First-principles data

| formula | symmetry | functional | remark | TiCo3–TaCo3 mixing energy (Pm-3m endmembers as reference) [meV per atom] |
|---|---|---|---|---|
| Co9Ti2Ta | P-3m1 | optB88-vdW | doubtful: it includes the strain energy of another functional's geometry | -5.420 |